First-principles data

Crystal  Space group  Case  Method  Remark  Energy of formation [eV]
HfTi5C3N3  P4mm  neutral Hf vacancy, 48-atom cell, from the pure elements  PBEsol  -  6.36
CdCa₂I₆  #162  Caᵢ⁰ center, relative to the pure elements, supercell of 27 atoms  r2SCAN+D3(BJ)-ATM  doubtful: it includes the strain energy of another functional's geometry  -0.39
Pt₂SnS₄Se₂  #156  V(S)⁰ center (site 2 of 4), relative to the pure elements, supercell of 36 atoms  PET-MAD-S 1.6+D3(BJ) (machine-learned potential)  -  2.57
Ni5Ge2  Cccm  neutral Ge vacancy, 28-atom cell, Ni-rich  vdW-DF2  doubtful: it includes the strain energy of another functional's geometry  0.40
La2Ni2Ga  Cmmm  neutral Ni-on-Ga antisite, 30-atom cell, from the pure elements  MACE-MPA-0 (machine-learned potential)  -  1.05
Ta₄Zr₃C₇  #1  V(C)⁰ center (site 3 of 7), relative to the pure elements, supercell of 42 atoms  PET-OMAD-S (machine-learned potential)  -  0.97
Pd₆CoMn  #123  Oᵢ⁰ center, relative to the pure elements, supercell of 32 atoms  PBEsol  -  0.40
Ge₂Si₃C₂  #8  V(C)⁰ center (site 2 of 4), relative to the pure elements, supercell of 42 atoms  r2SCAN+SOC  doubtful: it includes the strain energy of another functional's geometry  -0.20